Simulation summary

Calculations on a Mg-for-In substitution (site 2 of 4) in Ga3In4P3Sb4 (space group P1) (on 1 of 8 sublattice sites) with r2SCAN+rVV10+SOC yield a calculated energy gap between occupied and unoccupied states of 0.000 eV.